compound & symmetry & functional & effective hole mass mh* along the direction of largest mass [m_e] & valence-band DOS effective mass [m_e] & vertical energy spacing from the valence band edge to the next band below [eV] & smallest separation ΔE_min to the next band for near-edge hole states [eV] \\
\hline
GaAl3N4 & I-42m & DFT-r2SCAN & 1.37 & 5.01 & 0.00 & 0.00 \\